Computed values

formula, space group, case, functional, result
In3Ga2As4Sb, R3m, "(11-20) surface, 8.5 Å film", HISS, calculated VBM–CBM gap 1.76 eV
monoclinic Ti4CO5, C2/m, -, r²SCAN, a 12.64 angstrom; lattice parameter b 2.986 angstrom; c 5.958 angstrom; density 4.338 g/cm^3; mean nearest-neighbour (NN) spacing 1.976 angstrom; β (conventional cell) 105.2 °